DFT results

With AM05, we obtain for antiperovskite GaCo3N a volume of 10.1 Å³/atom.

With PW91, we obtain for hexagonal molybdenum diboride (MoB2) in P6_3/mmc, No. 194 (P = 4 GPa) a density of states within about 0.4 eV of the Fermi level of 0.292 states/eV per atom.

Calculations on In3NP2 in Pm (-2.4% biaxial strain in the (001) plane, other dimensions held) with r²SCAN (remark: doubtful: the result may have an error that comes from the set-up or the analysis) yield a longest distance from In to its first shell of neighbours of 2.540 Å.

Calculations on trigonal Ni2Ge3 in P-3m1, No. 164 with GGA-PBEsol yield a density of states within about 0.2 eV of the Fermi level of 0.552 states/eV per atom.

Calculations on orthorhombic Zn2Mg3S5 in Immm, No. 71 with GGA-PBE (remark: doubtful) yield a hole mass (harmonic mean over directions) of 0.544 m_e.

Calculations on monoclinic Al3Ga3Fe2 in P2/m, No. 10 ((001)-plane biaxial strain: +1.5%, cell clamped out of plane) with GGA-PBE yield a mean in-plane stress, positive in tension of 3.461 GPa.

With GGA-PBE, we obtain for InGaPAs in Cm (-1.5% biaxial strain in the (001) plane) an energy relative to the unstrained cell of 4.073 meV/atom and a mean in-plane stress, positive in tension of -1.711 GPa.

With GGA-PBE, we obtain for zinc-blende SiGe ((110)-plane biaxial strain: +2.4%, cell clamped out of plane) a lowest optical phonon at the zone centre (negative if imaginary) of 376.6 cm⁻¹.

Calculations on orthorhombic AlCoTl2F7 in Imma, No. 74 with r²SCAN yield a largest spin moment on one atom of 2.780 μB.

Calculations on In2GaAlAs2P2 in Pmm2 (+4.5% shear strain between [100] and [010]) with LDA yield a mean electron effective mass of 0.07 m_e.

Calculations on HfZrV2Si4 in Pm (on the lattice of HfZrTi2Si4) with LDA yield a mean distance to the nearest neighbour of 2.504 Å and a mean distance from the V site to its 7 nearest neighbours of 2.560 Å.

Calculations on TaMoCSi in R3m with r²SCAN yield a density of states within about 0.2 eV of the Fermi level of 0.771 states/eV per atom and a mean Fermi velocity of 3.934 10⁵ m/s.

Calculations on monoclinic VNb2TaC2 in Cm, No. 8 with r²SCAN yield a density of states within about 0.2 eV of the Fermi level of 0.318 states/eV per atom.

With rVV10, we obtain for AlB3N4 in Amm2 (remark: doubtful) a lattice constant b of 13.09 Å.

With HSE06@PBE, we obtain for orthorhombic GeSi2O6 in C222, No. 21 (biaxially strained by -0.5% in the (001) plane) a calculated smallest direct gap of 6.452 eV.

Calculations on tetragonal LiBr2F in P4/mmm, No. 123 with LDA yield a volume of 20.1 Å³/atom.